DFT results

Within r²SCAN+U, GdCrO4 (I41/amd) is found to have a bulk modulus K of 133 GPa.